DFT results

ZrAl₂B₄ (space group Immm)
functional: r²SCAN with the coupling to phonons
r2SCAN Sommerfeld coefficient: 5.85 mJ/(mol K²)

Ba(N₃)Cl (space group P2₁/m)
functional: DFT-r2SCAN
electronic part of the relative permittivity (εel): 3.08
lowest optical phonon frequency at Γ: 63 1/cm
highest Γ-point phonon frequency including LO–TO splitting: 2209 1/cm
average frequency ω_avg of the polar lattice vibrations: 132 1/cm